DFT results

SevenNet-l3i5 (machine-learned potential) predicts that Zr5AlSiC3 (space group R3m) has a c44 of 90.90 GPa, a νH of 0.261, an isotropic aggregate VP of 6.729 km s⁻¹, a S-wave velocity of the polycrystalline material of 3.826 km s⁻¹ and an elastic Debye temperature θD of 500.4 K.
MACE-MPA-0 (machine-learned potential) predicts that MnCoPd6 (space group P4/mmm) has a c44 of 87.87 GPa, a νH of 0.318, an isotropic aggregate VP of 4.711 km s⁻¹, a S-wave velocity of the polycrystalline material of 2.432 km s⁻¹ and an elastic Debye temperature θD of 328.4 K.
PET-OMat-S (machine-learned potential) gives Sr3HfMn2O9 (space group P4mm) a c44 of 85.17 GPa, a νH of 0.221, an isotropic aggregate VP of 6.508 km s⁻¹, a S-wave velocity of the polycrystalline material of 3.894 km s⁻¹ and an elastic Debye temperature θD of 550.6 K.
SevenNet-0+D3(BJ) (machine-learned potential) gives ScSb3Se3Te3 (space group R3m) a c44 of 9.04 GPa and a νH of 0.375.
PET-OMAD-S (machine-learned potential) gives ordered In0.6Ga0.4N (space group R3m) a c44 of 52.90 GPa.
PET-OMAD-S+D3(BJ) (machine-learned potential) predicts that Ga3As2P (space group I-4m2) has a c44 of 51.49 GPa, a νH of 0.278, a calculated Vickers hardness (empirical relation) of 5.869 GPa, an isotropic aggregate VP of 4.975 km s⁻¹, a S-wave velocity of the polycrystalline material of 2.759 km s⁻¹ and an elastic Debye temperature θD of 330.9 K.
SevenNet-l3i5 (machine-learned potential) gives AgYSe2 (space group P3m1) a c44 of 14.52 GPa.
SevenNet-l3i5 (machine-learned potential) gives Y2PtZn (space group P4/mmm) a c44 of 24.15 GPa, a νH of 0.376, an isotropic aggregate VP of 3.719 km s⁻¹, a S-wave velocity of the polycrystalline material of 1.656 km s⁻¹ and an elastic Debye temperature θD of 197.3 K.